DFT results

Q: What does r2SCAN-L give for LaB2 (space group P6/mmm)?
A: The atomic volume is 14 Å3/atom.

Task: estimate the PBEsol result for Y2Au3Si (space group Pmm2).
Answer: atomic volume 20 Å3/atom